Calculated properties

* AuAg4In (Cmmm), (100) surface, 8.2 Å film: r2SCAN γ_surf 0.96 J m⁻²
* CoNi₃Al₃ (010) surface (Imm2, #44), 8.8 Å film: r2SCAN γ_surf 2.10 J m⁻²
* Ge₂STe (112̄0) surface (R3m, #160), 4.0 Å film: MACE-MPA-0 (machine-learned potential) γ_surf 0.13 J m⁻²
* Sc₃Cu₃SiGe₂ (101̄0) surface (P6̄2m, #189), 11.1 Å film: r2SCAN γ_surf 1.76 J m⁻²
* PtIn₂ (101) surface (I4/mcm, #140), 10.6 Å film: PET-OMat-S (machine-learned potential) γ_surf 0.61 J m⁻²
* Pb₃SeTe₂ (100) surface (Pmmn, #59), 8.9 Å film: PBEsol γ_surf 0.33 J m⁻²
* Sc₃Cu (010) surface (Pnma, #62), 8.7 Å film: vdW-DF-cx (remark: doubtful: it includes the strain energy of another functional's geometry) γ_surf 1.79 J m⁻²
* Ba₂PdO₃ (001) surface (Immm, #71), 19.8 Å film: LDA (VWN) (remark: doubtful: it includes the strain energy of another functional's geometry) γ_surf 0.63 J m⁻²
* Fe₂Pd₃Ni (100) surface (C2/m, #12), 15.8 Å film: BEEF-vdW (remark: doubtful: it includes the strain energy of another functional's geometry) γ_surf 1.69 J m⁻²
* BaPtGa (100) surface (P4/nmm, #129), 11.6 Å film: HSE06 (remark: doubtful: it includes the strain energy of another functional's geometry) γ_surf 0.65 J m⁻²
* Ba₂CuO₄ (001) surface (I4/mmm, #139), 6.4 Å film: SevenNet-l3i5 (machine-learned potential) γ_surf 0.28 J m⁻²
* Mg₃Rh₂Zn₄ (100) surface (C2/m, #12), 4.2 Å film: HSE12s (remark: doubtful: it includes the strain energy of another functional's geometry) γ_surf 1.43 J m⁻²